Calculated properties

CuNiS2O8 in P21/c by r²SCAN+U => stiffness matrix element C11 119 GPa, stiffness matrix element C12 69.9 GPa, stiffness matrix element C13 42.1 GPa, stiffness matrix element C22 182 GPa, stiffness matrix element C23 58.6 GPa, stiffness matrix element C33 117 GPa
CoScSi in Pnma by r2SCAN => stiffness matrix element C11 222 GPa, stiffness matrix element C12 49.6 GPa, stiffness matrix element C13 89.9 GPa, stiffness matrix element C22 272 GPa, stiffness matrix element C23 93.6 GPa, stiffness matrix element C33 187 GPa
C23H30O9 in P1 by r²SCAN+rVV10 => stiffness matrix element C24 -0.1 GPa, stiffness matrix element C25 -1.8 GPa, stiffness matrix element C26 -1.6 GPa, stiffness matrix element C34 -0.9 GPa, stiffness matrix element C35 -0.1 GPa, stiffness matrix element C36 0.6 GPa
Ca2Pt3Sn in R-3m by r2SCAN => stiffness matrix element C11 198 GPa, stiffness matrix element C12 66.6 GPa, stiffness matrix element C13 86.6 GPa, stiffness matrix element C33 218 GPa, stiffness matrix element C44 35.6 GPa, stiffness matrix element C14 9.1 GPa